Simulation summary

DFT (PBEsol) gives Ag2In2Se3S [C2] a transverse speed of sound in a polycrystal of 1.617 km/s and an elastic Debye temperature of 182.5 K. PBE0 predicts that KRbZrClI3Br2 [P1] has a transverse speed of sound in a polycrystal of 0.897 km/s and an elastic Debye temperature of 86.74 K. SevenNet-0 (machine-learned potential) predicts that V2NiPt2Pd [Pmm2] (remark: doubtful: it relaxed to a cell whose proportions differ from the given one's by over 8%) has a transverse speed of sound in a polycrystal of 1.901 km/s and an elastic Debye temperature of 267.1 K. r2SCAN meta-GGA predicts that Hf3NbRu2 [I-4m2] has a transverse speed of sound in a polycrystal of 2.497 km/s and an elastic Debye temperature of 316.8 K. DFT (PBEsol) predicts that Cr4Ir3Rh [I4/mmm] has a transverse speed of sound in a polycrystal of 3.602 km/s and an elastic Debye temperature of 511.3 K. r2SCAN meta-GGA predicts that HfSn2GeO8 [Cmm2] has a transverse speed of sound in a polycrystal of 3.831 km/s and an elastic Debye temperature of 563.7 K. HSE06 hybrid DFT gives Mn2InGe [P4/mmm] (remark: doubtful: it relaxed to a cell whose proportions differ from the given one's by over 8%) a transverse speed of sound in a polycrystal of 1.733 km/s and an elastic Debye temperature of 218.3 K. PET-OMat-S (machine-learned potential) predicts that Ca3In6BiSb2 [C2/m] has a transverse speed of sound in a polycrystal of 1.482 km/s and an elastic Debye temperature of 162.9 K. GFN1-xTB (tight binding) predicts that ZnCdGa4O8 [F-43m] has a transverse speed of sound in a polycrystal of 2.276 km/s and an elastic Debye temperature of 333.6 K. HISS predicts that Pt3Tl [Pm-3m] has a transverse speed of sound in a polycrystal of 1.624 km/s and an elastic Debye temperature of 215.0 K. DFT-LDA gives ZnAlGaSe4 [I-4] a transverse speed of sound in a polycrystal of 2.370 km/s and an elastic Debye temperature of 276.7 K. PET-OMat-S (machine-learned potential) gives Cu2Al2SeSTe2 [C2] a transverse speed of sound in a polycrystal of 2.342 km/s and an elastic Debye temperature of 270.1 K.